Computed values

Compound, Symmetry, System, Method, Remark, Result
K3La2YTe6, C2/m, -, PBEsol, -, bulk modulus 28 GPa
scheelite SrWO4, No. 88, -1.6% [110] uniaxial strain, SCAN0, -, calculated band gap 7.09 eV
CdIn4P4Se, No. 160, -, PBEsol, -, volume 25.9 Å³ per atom
K2InBiI4Br2, No. 1, -, LDA, -, hole mass (harmonic mean over directions) 0.165 m_e; energy of mixing from K2InBiBr6 and K2InBiI6 in the R3 structure 2.965 meV/atom
WV2C3, No. 8, -, HSE06, -, volume 9.5 Å³ per atom
MgTlAsCl6, No. 149, using the MgTlSbCl6 cell parameters, LDA, doubtful: it relaxed to a cell whose proportions differ from the given one's by over 8%; without LO-TO splitting, highest zone-center phonon frequency 295 cm⁻¹
MoZn3, No. 123, -, LDA, -, volume 13.6 Å³ per atom
CsRbNaP, No. 186, -, HSE06, -, volume 37.9 Å³ per atom
Ag2CuIn, I4/mmm, on the lattice of Pd2CuIn, HSE06, -, density of states within about 0.2 eV of the Fermi level 0.210 states/eV per atom; mean Fermi velocity 16.15 10⁵ m/s
Mg4Te3O, P-43m, -, r2SCANh, -, calculated band gap 1.10 eV
Li4H2O2BrCl, No. 6, -, EV93, -, mean electronic relative permittivity 2.764; long-wavelength refractive index (mean over directions) 1.663
AuCuIn4, P4/mmm, -, r2SCAN+SOC, -, density of states within about 0.2 eV of the Fermi level 0.327 states/eV per atom